When P4_2/mnm magnesium fluoride (101) covered by Cmcm indium phosphate (010) is calculated with r²SCAN+rVV10, the work per unit area to separate the interface into two free surfaces is 0.78 J m-2, the shortest interatomic distance across the interface is 1.91 Å and the interface dipole potential step ΔV is 0.93 eV.

We ran r2SCAN meta-GGA on zinc sulfide (110) covered by titanium aluminide and found that its areal energy density of the interface is 0.21 J m-2.

We ran r2SCAN meta-GGA on a film of crystalline Ti3TaN4 on amorphous hafnium oxide, with 2 interfacial O atoms per nm² (remark: a learned potential made the glass; this method failed its lab check) and found that its metal gate effective work function is 4.226 eV.

When a film of chromium (110) on orthorhombic perovskite-type sodium tantalate (001) is calculated with r²SCAN+rVV10 with HSE06 band edges, the electron barrier height is -0.05 eV.

We ran r²SCAN+rVV10 on C2/m Gd3BiO3 (001) covered by P6_3/mmc YCuO2 (10-10) and found that its work per unit area to separate the interface into two free surfaces is 1.04 J m-2, its shortest interatomic distance across the interface is 2.22 Å and its interface dipole potential step ΔV is 0.93 eV.

We ran r²SCAN+rVV10 on I4_1/amd yttrium disilicide (001) covered by P2_1/c molybdenum dioxide (010) and found that its work per unit area to separate the interface into two free surfaces is 1.98 J m-2, its shortest interatomic distance across the interface is 1.65 Å and its ΔΦ (MoO2 relative to YSi2) is 1.65 eV.

When I-4 Zr3Te(110) on Pm-3m SmRh(110) is calculated with r²SCAN+rVV10, the work per unit area to separate the interface into two free surfaces is 3.11 J m-2, the shortest interatomic distance across the interface is 2.50 Å and the ΔΦ (Zr3Te relative to SmRh) is 0.03 eV.

When P2_1/c lead sesquioxide (100) covered by P-4m2 InGaSb2 (100) [zincblende (110)] is calculated with r²SCAN+rVV10, the work per unit area to separate the interface into two free surfaces is 0.65 J m-2, the shortest interatomic distance across the interface is 1.77 Å and the interface dipole potential step ΔV is -0.09 eV.

We ran r²SCAN+rVV10 on P4_2/nmc mercuric iodide (001) covered by P-6m2 tungsten carbide (10-10) (remark: this method failed a lab check: work of separation) and found that its work per unit area to separate the interface into two free surfaces is 0.27 J m-2.

We ran r²SCAN+rVV10 on monolayer PbI2 on Ta2Se and found that its unrelaxed separation energy per unit area is 0.236 J m-2, its interlayer spacing at the contact is 3.466 Å, its WF of the contact is 3.754 eV and its E_vac(with sheet) − E_vac(without sheet) is 0.055 eV.

When amorphous Ta0.6Dy0.4O2.1 on 4H-SiC is calculated with r²SCAN with hybrid band edges (remark: a learned potential made the glass; this method failed a lab check: barrier for electrons; 4f levels left out), the electron tunneling barrier is 0.261 eV.

When germanium (110) covered by LaPt5 is calculated with r²SCAN with HSE06 band edges (remark: this method failed its lab check), the electron barrier height is 0.68 eV and the hole barrier height is -0.03 eV.

When P-4m2 Ga2AsP (112) [zincblende (110)] covered by P6_3/mmc Ta2GaC (0001) is calculated with r²SCAN+rVV10 (remark: this method failed a lab check: work of separation), the work per unit area to separate the interface into two free surfaces is 3.17 J m-2.

When amorphous Y0.7Si0.3O1.65 on Ga2AsSb is calculated with dielectric-dependent PBE0 (remark: a learned potential made the glass; this method failed its lab check), the calculated forbidden gap width of the dielectric is 6.551 eV.

When SiGe (110) covered by yttrium monotelluride is calculated with r²SCAN with HSE06 band edges (remark: this method failed its lab check), the electron barrier height is 0.80 eV and the hole barrier height is 0.24 eV.

We ran r²SCAN+rVV10 on a film of rhenium (0001) on Zr-terminated aluminium diboride-type zirconium diboride (0001) and found that its reversible work per unit area to separate the interface into two free surfaces is 4.91 J m-2, its adhesion energy W_ad (capped at twice the metal's surface energy) is 4.91 J m-2, its Young's contact angle is 58 degrees and its metal–substrate distance is 2.50 Å.

When the aluminum phosphide/Al0.625Ga0.375P heterojunction, strained to GaAs0.1875P0.8125 (001) is calculated with HSE06 + spin-orbit coupling, the conduction band offset E_c(Al0.625Ga0.375P) − E_c(AlP) is 0.210 eV, the valence band offset E_v(AlP) − E_v(Al0.625Ga0.375P) is -0.240 eV, the calculated band gap E_g of AlP is 2.229 eV and the calculated band gap E_g of Al0.625Ga0.375P is 2.198 eV.

When Pbca hafnium oxide (010) covered by Im-3m niobium (100) is calculated with r²SCAN+rVV10 (remark: this method failed a lab check: work of separation), the work per unit area to separate the interface into two free surfaces is 2.66 J m-2.

We ran r²SCAN+rVV10 on a film of thallium (0001) on lithium niobate-type lithium tantalate (10−10) and found that its metal–substrate distance is 2.03 Å.

We ran r²SCAN+rVV10 on Fm-3m LaBi(100) on Pbca ZnAs(100) (remark: this method failed a lab check: work of separation) and found that its work per unit area to separate the interface into two free surfaces is 0.66 J m-2.

We ran HSE06 hybrid DFT on Ni in place of Ti at the interface of C54-TiSi2(010) on Si(001) (1.35×10¹⁴ per cm²) (remark: another sort of site lies lower; an idealized interface; the same calculation in r2SCAN failed its lab check) and found that its dopant-induced shift of the electron Schottky barrier is 0.13 eV.

When Pmmn TaNi3(100) on P63/mmc Pt2B(0001) is calculated with r²SCAN+rVV10, the work per unit area to separate the interface into two free surfaces is 4.58 J m-2, the shortest interatomic distance across the interface is 2.47 Å and the ΔΦ (TaNi3 relative to Pt2B) is -0.41 eV.

We ran dielectric-dependent PBE0 on amorphous Ta0.7Ca0.3O1.49N0.37 on GaN (remark: a learned potential made the glass) and found that its calculated forbidden gap width of the dielectric is 4.607 eV.

When H as an interstitial at the interface of SiO2 on Si0.5Ge0.5(001) (1.62×10¹⁴ per cm²) is calculated with HSE06 hybrid DFT (remark: another sort of site lies lower; a nearly equal site gives another shift; an idealized interface; this method failed its lab check), the segregation energy from bulk Si0.5Ge0.5 is -0.36 eV and the dopant-induced potential step at the SiO2/Si0.5Ge0.5 interface (positive when SiO2 bands rise relative to Si0.5Ge0.5) is -0.13 eV.

When gallium nitride with an amorphous La0.8Ta0.2O1.7 overlayer is calculated with r²SCAN with hybrid band edges (remark: a learned potential made the glass), the hole tunneling barrier is 0.531 eV.

When Cmcm CaAg(010) on P-31m Li2ZrF6(10-10) is calculated with r²SCAN+rVV10 with HSE06 band edges (remark: this method failed a lab check: a barrier's change between two metals on one substrate), the electron barrier height is 0.52 eV and the hole barrier height is 8.47 eV.

We ran r²SCAN+rVV10 on P-4m2 AlInP2 (100) [zincblende (110)] covered by Pm-3m NbIr3 (110) (remark: this method failed a lab check: work of separation) and found that its work per unit area to separate the interface into two free surfaces is 3.80 J m-2.

We ran r²SCAN+rVV10 on Immm Sr2PdO3(001) on F-43m BP(110) and found that its work per unit area to separate the interface into two free surfaces is 0.51 J m-2, its shortest interatomic distance across the interface is 3.12 Å and its interface dipole potential step ΔV is -1.82 eV.

When I-42d MgGeP2(110) on I-42d AgAlS2(110) is calculated with HSE06 hybrid DFT (remark: not checked against measurements), the valence band offset E_v(MgGeP2) − E_v(AgAlS2) is 0.87 eV and the conduction band offset E_c(MgGeP2) − E_c(AgAlS2) is -0.23 eV.

We ran r²SCAN with HSE06 band edges on InGaP2 (001) covered by MgEr (remark: this method failed its lab check; 4f levels left out) and found that its electron barrier height is 0.57 eV and its hole barrier height is 1.16 eV.

We ran HSE06 + spin-orbit coupling on the indium arsenide/InAs0.375P0.625 heterojunction, strained to InAs (001) and found that its conduction band offset E_c(InAs0.375P0.625) − E_c(InAs) is 0.286 eV, its valence band offset E_v(InAs) − E_v(InAs0.375P0.625) is 0.143 eV, its calculated band gap E_g of InAs is 0.300 eV and its calculated band gap E_g of InAs0.375P0.625 is 0.728 eV.

We ran r²SCAN+rVV10 on P2_1/m vanadium pentoxide (001) covered by I4/mmm xenon difluoride (211) and found that its work per unit area to separate the interface into two free surfaces is 0.12 J m-2, its shortest interatomic distance across the interface is 2.64 Å and its interface dipole potential step ΔV is -0.08 eV.